Simulation summary

Task: estimate the HSE06 result for bismuth incorporated on the titanium site (Bi_Ti) in a-TiO2 (mean over sites) (remark: this method missed its lab check; a learned potential made the glass).
Answer: vertical level position in the gap measured from E_V, charge change -1 to 0 0.45 eV and E_c − E_vert(-1→0) 3.79 eV

Task: estimate the HSE06 result for Pb on Si's site in amorphous SiO2 (remark: this method failed its lab check; a learned potential made the glass; HSE06 spreads holes too much in silica).
Answer: σ[ε(+1/0)] over sites, level referenced to the VBM 0.10 eV, σ[ε(0/-1)] over sites, level referenced to the VBM 0.25 eV and σ[ε(-1/-2)] over sites, level referenced to the VBM 0.27 eV

Task: estimate the r²SCAN+rVV10 result for amorphous Si90Mg10 oxynitride with 25% N (remark: a learned potential made the glass).
Answer: harmonic vibrational heat capacity per unit mass at 500 K 0.975 J/(g K) and harmonic vibrational heat capacity per unit mass at 600 K 1.04 J/(g K)

Task: estimate the r²SCAN+rVV10 result for a-Zr–Hf–La–O (12.6 at.% Zr, 12.3 at.% Hf, 10.2 at.% La and 65 at.% O) (remark: a learned potential made the glass; this method failed its lab check; its conductivities tend to be low).
Answer: Allen–Feldman κ at 100 K 0.414 W m⁻¹ K⁻¹, Allen–Feldman κ at 150 K 0.569 W m⁻¹ K⁻¹, Allen–Feldman κ at 200 K 0.679 W m⁻¹ K⁻¹, Allen–Feldman κ at 250 K 0.756 W m⁻¹ K⁻¹, Allen–Feldman κ at 400 K 0.874 W m⁻¹ K⁻¹ and Allen–Feldman κ at 500 K 0.909 W m⁻¹ K⁻¹

Q: What does r²SCAN+rVV10 give for amorphous Hf53La19Y19Si9 oxide (remark: a learned potential made the glass)?
A: The optical relative permittivity ε_opt is 4.07 and the static relative permittivity is 20.6.

Task: estimate the r²SCAN+rVV10 result for a-La–Zr–Hf–Ti–O (23.5 at.% La, 6 at.% Zr, 4.5 at.% Hf, 3.4 at.% Ti and 62.8 at.% O) (remark: a learned potential made the glass).
Answer: harmonic vibrational heat capacity per unit mass at 100 K 0.168 J/(g K), harmonic vibrational heat capacity per unit mass at 150 K 0.241 J/(g K), harmonic vibrational heat capacity per unit mass at 200 K 0.293 J/(g K), harmonic vibrational heat capacity per unit mass at 250 K 0.329 J/(g K), harmonic vibrational heat capacity per unit mass at 300 K 0.353 J/(g K) and harmonic vibrational heat capacity per unit mass at 400 K 0.383 J/(g K)

Q: What does r²SCAN with HSE06's shift give for a-GeSbTeSe (atomic ratio Ge:Sb:Te:Se = 12:11:50:27) (remark: a learned potential made the glass)?
A: The refractive index at 1550 nm is 3.883.

Task: estimate the r²SCAN+rVV10 result for a-AsSe (atomic ratio As:Se = 48:52) (remark: a learned potential made the glass; this method failed its lab check; its conductivities tend to be low).
Answer: κ_AF at 300 K 0.154 W m⁻¹ K⁻¹ and thermal diffusivity α at 300 K 0.112 mm²/s